[r2SCAN meta-GGA] diamond-cubic Ge in Fd-3m, no. 227, phosphorus–oxygen complex (P_Ge–O_i), using measured cell parameters, net charge +1 (remark: such values missed their lab check; one k-point can split like atoms by about 0.3 eV): initial-state Ge 2p binding-energy shift from the perfect crystal (one atom 3.8 Å from the defect's centre, the higher in value of 2 sorts there) = 0.29 eV, initial-state Ge 2p binding-energy shift from the perfect crystal (one atom 3.9 Å from the defect's centre) = 0.30 eV, initial-state Ge 2p binding-energy shift from the perfect crystal (one atom 4.0 Å from the defect's centre, the lower in value of 2 sorts there) = 0.15 eV, initial-state Ge 2p binding-energy shift from the perfect crystal (one atom 4.0 Å from the defect's centre, the higher in value of 2 sorts there) = 0.29 eV, initial-state Ge 2p binding-energy shift from the perfect crystal (mean over 2 atoms 4.3 Å from the defect's centre) = 0.23 eV, initial-state Ge 2p binding-energy shift from the perfect crystal (one atom 4.4 Å from the defect's centre, the lower in value of 2 sorts there) = 0.11 eV